Computed values

- bare m-HfO2(001) surface, surface O atom (bonded to H and 2 Hf; 0.1 Å above the adsorbate-free surface's top heavy atom) beside reacted H2O2 (split into HO2 (on Hf) and H (on O)), adsorption density 0.95 nm⁻²: r2SCAN on r2SCAN+rVV10 geometries (remark: the surface is metastable, as it has a lower form; other products may be lower) Bader effective charge of oxygen in the ground state -1.30 e, final-state Bader charge of O, including the core-hole charge -0.79 e
- alpha-quartz SiO2, gallium-on-silicon substitution next to a magnesium-on-silicon substitution, charge state -1: r2SCAN O Bader charge (one atom, 1.2 Å from the defect center) -0.69 e, O Bader charge (one atom, 2.1 Å from the defect center) -0.89 e, O QTAIM charge (single atom, 2.3 Å from the defect centre, lower-valued of 2 site types there) -1.59 e, Bader charge on a single O atom at 2.3 Å from the defect centre, the higher of 2 distinct values there -1.49 e, O Bader charge (one atom, 2.4 Å from the defect center) -1.48 e, O QTAIM charge (single atom, 3.1 Å from the defect centre, lower-valued of 2 site types there) -1.60 e
- monoclinic ZrO2 [P21/c], Sr on Zr's site next to interstitial F, charge -3, atom: O with 3 Zr at 1.99 to 2.82 Å, 1 O at 2.41 Å, 1 Sr at 2.43 Å and 1 F at 2.44 Å, 2.4 Å from the defect: r2SCAN ground-state partial charge on oxygen from Bader analysis -1.28 e, Bader charge difference Δq of O (defective minus pristine crystal) 0.02 e